Computed values

Formula  Space group  Case  Method  Result
rhombohedral Cu4P10Sn  R3m, rhombohedral  -  hybrid DFT (HSE06)  atomic volume 18 Å³ per atom
monoclinic CuISeTe  P21/c, monoclinic  temperature: 600, bands: hse06, carriers: holes, doping: 19  r2SCAN's bands fitted to HSE06's (with spin-orbit coupling)  Eg of the adopted band structure in HSE06 with spin-orbit interaction 1.69 eV